Computed values

1. monoclinic WLu2O6 in P2/c: DFT-r2SCAN root-mean-square displacement of Lu along one axis at 0 K 0.029 angstrom, root-mean-square displacement of W along one axis at 0 K 0.025 angstrom, root-mean-square displacement of O along one axis at 0 K 0.053 angstrom
2. NaHgPO4 in Cmcm: DFT-r2SCAN root-mean-square displacement of Na along one axis at 0 K 0.064 angstrom, root-mean-square displacement of Hg along one axis at 0 K 0.037 angstrom, root-mean-square displacement of P along one axis at 0 K 0.042 angstrom, root-mean-square displacement of O along one axis at 0 K 0.062 angstrom
3. monoclinic TiCr2S4 in C2/m: DFT-r2SCAN root-mean-square displacement of Cr along one axis at 0 K 0.042 angstrom, root-mean-square displacement of Ti along one axis at 0 K 0.044 angstrom, root-mean-square displacement of S along one axis at 0 K 0.048 angstrom
4. Cu2ZnSnS4 in I-42m: DFT-r2SCAN root-mean-square displacement of Cu along one axis at 0 K 0.053 angstrom, root-mean-square displacement of Zn along one axis at 0 K 0.048 angstrom, root-mean-square displacement of Sn along one axis at 0 K 0.038 angstrom, root-mean-square displacement of S along one axis at 0 K 0.050 angstrom